Computed values

Formula	Space group	System	Theory	Result
SrRu2As2	I4/mmm	(103) surface, ending in Ru over As	r²SCAN	perpendicular relaxation of the outermost ruthenium atoms away from the slab's central plane -0.26 Å
BaBiPd₂Sn	P2₁/m	(010) face, BaBiPd2Sn-terminated, with BaBiPd2Sn beneath	r2SCAN+rVV10	perpendicular relaxation of the outermost barium atoms away from the slab's central plane -0.01 Å; perpendicular relaxation of the outermost tin atoms away from the slab's central plane 0.11 Å; perpendicular relaxation of the outermost bismuth atoms away from the slab's central plane 0.21 Å